{"compound": "Fe2CoNi", "space_group": "P4/mmm", "method": "PBEsol", "density of states within about 0.2 eV of the Fermi energy [states/eV per atom]": 1.077, "average Fermi velocity [10⁵ m/s]": 2.954, "spin polarization around the Fermi energy [%]": -27.69, "largest atomic spin magnetic moment [Bohr magnetons]": 2.425}